First-principles data

When RbY21Ni14Si14Cl14 (R-3) is calculated with r2SCAN+rVV10, the bulk modulus is 23 GPa.
When Gd2HfO5 (Pnma) is calculated with r2SCAN meta-GGA, the bulk modulus is 129 GPa.
We ran r2SCAN meta-GGA on AuTi15O32 (P-1) and found that its bulk modulus is 199 GPa.
When GeSi2 (Pbam) is calculated with r2SCAN+rVV10, the bulk modulus is 86 GPa.
We ran r2SCAN meta-GGA on GaZr3N2 (P6_3/mmc) and found that its bulk modulus is 181 GPa.
We ran r2SCAN meta-GGA on B6Sb (R-3m) and found that its bulk modulus is 167 GPa.
When orthorhombic Mn2B is calculated with r2SCAN meta-GGA, the bulk modulus is 221 GPa.
When CdPdSn2O6 (Cmmm) is calculated with r2SCAN+rVV10, the bulk modulus is 187 GPa.
We ran r2SCAN meta-GGA on SrBi2O4 (I4/mmm) and found that its bulk modulus is 38 GPa.
When Co2Al5 (P63/mmc) is calculated with r2SCAN meta-GGA, the bulk modulus is 139 GPa.
When Rb4CaBiI3 (P4/nmm) is calculated with r2SCAN+rVV10, the bulk modulus is 13 GPa.
When LuAlF6 (R-3) is calculated with r2SCAN meta-GGA, the bulk modulus is 14 GPa.
We ran r2SCAN+rVV10 on Pb2MoO4(SO4) (I-4) and found that its bulk modulus is 86 GPa.
When Y4RhSe3 (Cmmm) is calculated with r2SCAN meta-GGA, the bulk modulus is 72 GPa.
When Ta7W (Im-3m) is calculated with r2SCAN+rVV10, the bulk modulus is 221 GPa.
When Mn2GeC (P6_3/mmc) is calculated with r2SCAN meta-GGA, the bulk modulus is 167 GPa.